Computed values

Ti3Pd4Si4 in Immm, No. 71 was studied in DFT (r2SCAN), where its worst-axis ρ0λ equals 79.8 ×10⁻¹⁶ Ω m².

Ca2AgAl in P4/mmm, No. 123 was studied in DFT (r2SCAN), where its worst-axis ρ0λ equals 12.5 ×10⁻¹⁶ Ω m².

MnPt5 in P-62m was studied in DFT (r2SCAN), where its worst-axis ρ0λ equals 10.4 ×10⁻¹⁶ Ω m².

Within r2SCAN+rVV10, Ba2Sn2Sb3 in C2/m, No. 12 is found to have a worst-axis ρ0λ of 189 ×10⁻¹⁶ Ω m².

Hf6NiRh5 in Immm, No. 71 was studied in DFT (r2SCAN), where its worst-axis ρ0λ equals 16.8 ×10⁻¹⁶ Ω m².

Ti4Cr2In5 in P2/m, No. 10 was studied in DFT (r2SCAN), where its worst-axis ρ0λ equals 82.2 ×10⁻¹⁶ Ω m².

Sc2Ni8P in Amm2 was studied in DFT (r2SCAN), where its worst-axis ρ0λ equals 20.1 ×10⁻¹⁶ Ω m² and its spin polarisation of the current equals 16 %.

Within DFT (r2SCAN), ZrIrZn in Cmcm, No. 63 is found to have a worst-axis ρ0λ of 25.7 ×10⁻¹⁶ Ω m².

Within DFT (r2SCAN), Mg3ZrRh2 in Amm2, No. 38 is found to have a worst-axis ρ0λ of 45.8 ×10⁻¹⁶ Ω m².

PuCoSn in P-62m, No. 189 was studied in DFT (r2SCAN), where its worst-axis ρ0λ equals 35.3 ×10⁻¹⁶ Ω m² and its spin polarisation of the current equals -55 %.

Within DFT (r2SCAN), Pd6PtGe in Cmmm, No. 65 is found to have a worst-axis ρ0λ of 13.2 ×10⁻¹⁶ Ω m².

Zr2RuPd in P4/mmm was studied in DFT (r2SCAN), where its worst-axis ρ0λ equals 10.2 ×10⁻¹⁶ Ω m².